{"compound": "triclinic Cl6MnRbSe", "space_group": "P1, #1", "method": "r2SCAN+U+rVV10", "E_form [eV/atom]": -1.1}
{"compound": "tetragonal PdRhSi2Y", "space_group": "I-4m2, #119", "method": "r²SCAN", "CIE L*": 78, "a* coordinate in CIELAB color space": -1, "b*": 10, "C* value in CIELAB color space": 10}
{"compound": "tetragonal MnSiSm", "space_group": "P4/nmm, #129", "method": "r²SCAN", "CIE L*": 75, "a* coordinate in CIELAB color space": 1, "b*": 4, "C* value in CIELAB color space": 4}
{"compound": "MgCo5(P2O7)4", "space_group": "P-1", "method": "r2SCAN+U", "mean Bader effective charge Q_B of Mg [e]": 1.79, "mean Bader effective charge Q_B of Co [e]": 1.77, "mean Bader effective charge Q_B of P [e]": 3.88, "mean Bader effective charge Q_B of O [e]": -1.49}
{"compound": "monoclinic Au2Mg", "space_group": "C2/m, #12", "method": "r²SCAN", "imaginary part of the interband dielectric function at 0.5 eV": 71, "imaginary part of the interband dielectric function at 0.75 eV": 54, "imaginary part of the interband dielectric function at 1 eV": 27, "imaginary part of the interband dielectric function at 1.25 eV": 17, "imaginary part of the interband dielectric function at 1.5 eV": 14, "imaginary part of the interband dielectric function at 2 eV": 13}
{"compound": "rhombohedral potassium tetraselenoantimonate", "space_group": "R3c, #161", "system": "121Sb nuclear gamma resonance (NGR) spectrum", "method": "r2SCAN+rVV10", "Sb isomer shift δ (vs. InSb) [mm/s]": 1.64, "eQV_zz(Sb) [mm/s]": 0.75, "zz component of the Sb electric-field-gradient tensor in its principal axis system [×10²¹ V/m²]": -1.71, "EFG asymmetry (Sb)": 0.00}
{"compound": "TaNiPdPt", "space_group": "I-4m2", "method": "r²SCAN", "calculated band gap including spin-orbit coupling [eV]": 0.00}
{"compound": "triclinic F5O7V6", "space_group": "P1, #1", "method": "r2SCAN+U", "electron effective mass at 19° from [11−1] [mₑ]": 4.1, "electron effective mass m_e* at 19° from c [mₑ]": 5.8, "electron effective mass at 21° from [1−10] [mₑ]": 14}
{"compound": "rhombohedral As2Ba2O8Pb", "space_group": "R-3m, #166", "method": "r²SCAN", "average volume of barium atoms by Bader partitioning [Å3]": 22.2, "average volume of lead atoms by Bader partitioning [Å3]": 21.9, "average volume of arsenic atoms by Bader partitioning [Å3]": 7.6, "average volume of oxygen atoms by Bader partitioning [Å3]": 14.9}
{"compound": "orthorhombic FePtRhV", "space_group": "Pmmm, #47", "method": "r²SCAN", "V magnetic moment [Bohr magnetons]": -1.66, "Fe magnetic moment [Bohr magnetons]": 3.14, "Rh magnetic moment [Bohr magnetons]": 0.42, "Pt magnetic moment [Bohr magnetons]": 0.18}
{"compound": "tetragonal HfIr3Lu2", "space_group": "P4/mmm, #123", "method": "r²SCAN", "wavelength of the reflectance dip [nm]": 440, "reflectivity at the dip wavelength [%]": 36}
{"compound": "cubic silicon dioxide", "space_group": "Ia-3d, #230", "method": "r²SCAN", "E_form [eV/atom]": -3.0, "experiment": "SiO2 (low quartz (α-quartz), P3121): formation enthalpy -910.9 kJ/mol (298 K)"}
{"compound": "Ni3CoTe8", "space_group": "C2/m", "method": "r2SCAN+rVV10", "shortest Co–Te bond length [Å]": 2.54, "shortest Ni–Te bond length [Å]": 2.56}
{"compound": "monoclinic PrRb3Se6Tb2", "space_group": "C2/m, #12", "method": "HSE", "remark": "4f levels left out", "calculated smallest direct gap [eV]": 3.13}
{"compound": "VIrPt2", "space_group": "P4/mmm", "method": "r²SCAN", "mean Bader effective charge Q_B of V [e]": 1.40, "mean Bader effective charge Q_B of Ir [e]": -0.39, "mean Bader effective charge Q_B of Pt [e]": -0.50}
{"compound": "CaYAg2Ga4", "space_group": "Amm2", "method": "r²SCAN", "average volume of calcium atoms by Bader partitioning [Å3]": 13.7, "average volume of yttrium atoms by Bader partitioning [Å3]": 16.4, "average volume of silver atoms by Bader partitioning [Å3]": 22.5, "average volume of gallium atoms by Bader partitioning [Å3]": 20.4}
{"compound": "monoclinic AgNiSb4", "space_group": "P2_1/c, #14", "method": "r²SCAN", "mean Bader effective charge Q_B of Ni [e]": -0.26, "mean Bader effective charge Q_B of Ag [e]": -0.24, "mean Bader effective charge Q_B of Sb [e]": 0.12}
{"compound": "orthorhombic LaNNi2P", "space_group": "Cmcm, #63", "method": "r²SCAN", "ħω_p [eV]": 3.28, "Fermi-surface rms average of v_F [×10⁵ m/s]": 3.01, "resistivity–mean free path product (ρλ) [×10⁻¹⁶ Ω m²]": 14.8, "ħω_p,min [eV]": 3.02, "largest intraband plasma frequency [eV]": 3.50, "ρλ along the most favorable axis [×10⁻¹⁶ Ω m²]": 12.8}
{"compound": "monoclinic MgO9P3", "space_group": "Cc, #9", "method": "r²SCAN", "energy separation to the next valence band of the same spin [eV]": 0.00, "splitting between the highest spin-up and highest spin-down valence states [eV]": 0.11}
{"compound": "orthorhombic EuMgNa2Sb2", "space_group": "Pmc2_1, #26", "method": "r2SCAN+rVV10", "shortest Mg–Sb bond length [Å]": 2.84, "shortest Na–Sb bond length [Å]": 3.07, "shortest Eu–Sb bond length [Å]": 3.22}
{"compound": "tetragonal Ag4Ba2SbSn3", "space_group": "P-4m2, #115", "method": "r²SCAN", "Ba 5d projected DOS at the Fermi level (states/eV per Ba atom)": 0.52, "Ag 4d projected DOS at the Fermi level (states/eV per Ag atom)": 0.093, "Sn 5s projected DOS at the Fermi level (states/eV per Sn atom)": 0.043, "Sn 5p projected DOS at the Fermi level (states/eV per Sn atom)": 0.80, "Sb 5s projected DOS at the Fermi level (states/eV per Sb atom)": 0.099, "Sb 5p projected DOS at the Fermi level (states/eV per Sb atom)": 0.43}
{"compound": "monoclinic Au3InMg", "space_group": "P2_1/m, #11", "method": "r²SCAN", "size of the In NMR quadrupolar coupling C_Q [MHz]": 87.9, "highest pure quadrupole resonance frequency of indium [MHz]": 14.3}
{"compound": "tetragonal HoPd2Si2", "space_group": "I4/mmm, #139", "method": "r²SCAN", "imaginary part of the interband dielectric function at 3 eV": 7.5, "imaginary part of the interband dielectric function at 5 eV": 7.1}
{"compound": "monoclinic H8O8PtSr2", "space_group": "P2_1/c, #14", "method": "r2SCAN shifted to the HSE06 gap", "direct-transition absorption onset at α = 1 × 10⁴ cm⁻¹ [eV]": 4.74, "calculated absorption onset relative to the band gap [eV]": 0.16, "direct-transition absorption onset at α = 10 × 10⁴ cm⁻¹ [eV]": 4.89, "direct optical absorption coefficient α at λ = 589 nm [per μm]": 0.00, "maximum theoretical PV efficiency for a 0.5-micrometer-thick absorber (direct absorption only) [%]": 0.0}
{"compound": "Ni2MnSbO6", "space_group": "P1", "method": "r2SCAN+U", "density-of-states mass of conduction electrons [mₑ]": 5.0, "effective conduction band density of states (300 K) [per cm³]": 2.8e+20, "energy of the next same-spin conduction band above the lowest conduction band [eV]": 2.44, "spin splitting between the conduction band edges [eV]": 1.54, "m_h* [mₑ]": 3.7, "valence-band density-of-states effective mass [mₑ]": 2.5}
{"compound": "trigonal ordered Zr0.75Ti0.25Mn2", "space_group": "P3m1, #156", "method": "r²SCAN", "atomic volume [A^3/atom]": 16}
{"compound": "tetragonal In5NiSr", "space_group": "P4/mmm, #123", "method": "r²SCAN", "atomic volume [A^3/atom]": 24}
{"compound": "Sc12Co6Ge", "space_group": "Im-3", "method": "r²SCAN", "Sc 3d projected DOS at the Fermi level (states/eV per Sc atom)": 0.38, "Co 3d projected DOS at the Fermi level (states/eV per Co atom)": 0.27, "Ge 4s projected DOS at the Fermi level (states/eV per Ge atom)": 0.004, "Ge 4p projected DOS at the Fermi level (states/eV per Ge atom)": 0.087}
{"compound": "tetragonal PdRuY2", "space_group": "P4/mmm, #123", "method": "r²SCAN", "imaginary part of the interband dielectric function at 3 eV": 9.6, "imaginary part of the interband dielectric function at 5 eV": 7.5}
{"compound": "tetragonal Pt2Si2Sr", "space_group": "P4/nmm, #129", "method": "r²SCAN", "Pt 5d electron count per atom (filled states)": 9.0, "Pt 5d-band center vs. E_F (occupied states) [eV]": -4.14, "Si 3p electron count per atom (filled states)": 3.0, "Si 3p-band center vs. E_F (occupied states) [eV]": -3.80}
{"compound": "orthorhombic Ag6CuZn5", "space_group": "Immm, #71", "method": "r²SCAN", "shortest Ag–Zn bond length [Å]": 2.70, "shortest Cu–Ag bond length [Å]": 2.73}
{"compound": "orthorhombic Sc2Se2Te", "space_group": "Immm, #71", "method": "r2SCAN+rVV10", "mean Bader effective charge Q_B of Sc [e]": 1.77, "mean Bader effective charge Q_B of Te [e]": -1.12, "mean Bader effective charge Q_B of Se [e]": -1.21}